Computed values

Formula & Symmetry & System & Theory & r2SCAN-calculated adsorption energy E_ads for NH3 [eV] \\
\hline
cubic magnesium nitride (Mg3N2) & Ia-3 & (111) facet & r2SCAN & -0.94 \\